First-principles data

reduced-density amorphous InGaZnO$_4$ (ρ = 5.53 g cm⁻³), O atom (bonded to 1 Ga and 2 Zn; 3.78 Å from the defect) at interstitial H (charge -1; as H on metal; nearest metals Zn at 1.7 Å, Zn at 1.9 Å, Zn at 2.1 Å, Ga at 2.7 Å and Zn at 2.7 Å) | r²SCAN (remark: not checked against measurements; a learned potential made the glass; usually not the lowest form at this charge; without the cell's charged background, about 0.2 eV higher per unit of positive charge; with the core hole its sign may differ) | initial-state O 1s binding-energy shift (relative to its element's mean in the defect-free film) -0.33 eV | initial-state O 1s binding-energy shift (relative to the same atom without the defect) -0.14 eV